When a free-standing (011) slab of polar orthorhombic (Pca21) Hf0.5Zr0.5O2 with 8 cation layers (polar axis c, Hf and Zr in alternate planes, 1×2 cell, with 1 × (OH⁻ added on the positive face and H⁺ added on the negative face) per 75 Å² cell) is calculated with r2SCAN+rVV10 (remark: not checked against measurements), the mean distance from OH to its 2 neighboring cations at the surface with negative polarization charge is 2.21 angstrom and the mean net charge from Bader analysis of OH with 2 cation neighbours on the polarisation's negative face is -0.71 e.